Computed values

RbCaBr3 (Pnma, orthorhombic); DD-r2SCANH with spin-orbit coupling; computed Eg 7.51 eV